Simulation summary

Within r²SCAN, interstitial He in CsZr18Se4S12 in Cmm2 is found to have a volume change on inserting one He atom of 1.0 Å³.
Within r²SCAN, He at an interstitial site (He_i) in titanium vanadium zinc carbide (TiV2ZnC2) in R-3m, rhombohedral is found to have a volume change on inserting one He atom of 5.9 Å³ and a change in the cell's net magnetic moment due to a single helium interstitial of 0.53 μB.